Computed values

Formula & Case & Method & Zero-point correction to the activation barrier (from the adsorbed state) [eV] & Zero-point correction to the transition-state energy (relative to the separated reactants) [eV] & Zero-point correction to the adsorption energy before reaction [eV] & Zero-point correction to the reaction energy (from the separated reactants to the separated products) [eV] \\
\hline
low-cristobalite SiO₂(101) with 4.9 single silanol groups per square nanometre & reaction O-Ni(acac)* + H2S → O-Ni(SH)* + Hacac (co-reactant's ligand exchange; following O-H* + Ni(acac)2 → O-Ni(acac)* + Hacac; the grafted Ni is bonded to one O and one OH of the surface), cell cross-section 1.63 nm² parallel to the surface & r²SCAN+rVV10 & -0.10 & -0.03 & 0.07 & 0.10 \\